Calculated properties

Calculations on K2HgSeTe (space group #11) with r²SCAN yield a formation energy of -0.94 eV per atom.